Simulation summary

* orthorhombic In4PAs2Sb in Pmm2, no. 25, (001)-plane biaxial strain: +2.4%: GFN1-xTB (tight binding) strain energy 4.472 meV/atom, avg. in-plane stress (+ = tension) 0.981 GPa